First-principles data

1. α-cristobalite SiO2(101) with 4.9 single silanols per nm², reaction O-H* + SiH3(NEt2) → O-SiH3* + HNEt2 (first ligand exchange), 1.63 nm² cell: HSE06-D3(BJ)//r2SCAN+rVV10 with a CCSD(T) cluster correction (remark: not checked against measurements) initial-state adsorption energy ΔE_ads (negative if energetically favourable) -0.81 eV, reaction energy after byproduct desorption, relative to the separated reactants -0.73 eV, net energy change for adsorption plus surface reaction, starting from separated reactants and excluding product desorption -1.42 eV, gaseous product desorption energy 0.69 eV
2. rocksalt PbS, K substitutional on Pb (KPb): r2SCAN+rVV10 QTAIM charge of the K atom with the defect in the -1 charge state 0.78 e